DFT results

C24H16Cl2Cu2N2O2 [P-1] by r2SCAN+rVV10 => energy above hull 236 meV/atom, cohesive energy 5.28 eV/atom, density 1.96 g/cm³